compound	space group	method	result
NaFeO3	R-3	r2SCAN+U shifted to the HSE06 gap	ordinary refractive index at 589 nm 3.26; refractive index n_c at 589 nm 2.62
CuGa3As2Te2	P-4m2	r2SCAN+rVV10	incompressibility 66 GPa
CaNi2Zn4	I4/mmm	r2SCAN meta-GGA	width of the photon-energy range with hyperbolic dispersion 0.00 eV; mean ε2 over 800–2500 nm (interband only, no Drude term) 31
CrCo5	Amm2	r2SCAN meta-GGA	electronic density of states at the Fermi level N(E_F) 0.86 per eV per atom